gaseous W(PH3), name: (phosphine)tungsten
functional: ωB97M-V without VV10//ωB97X-D3(BJ)
remark: not checked against measurements; a ground state's spin is unsure
isotropic static electronic polarizability: 16.4 Å³

gaseous CHBr2, name: dibromomethyl radical
functional: ωB97M-V without VV10//ωB97X-D3(BJ)
remark: not checked against measurements
isotropic static electronic polarizability: 8.49 Å³